{"compound": "In4Ga4As6SbP", "space_group": "Pm", "method": "r²SCAN+rVV10", "remark": "doubtful: it includes the strain energy of another functional's geometry", "ΔH_mix relative to In₂Ga₂As₃Sb (R3m) and In₂Ga₂As₃P (R3m) [meV/atom]": 3.606}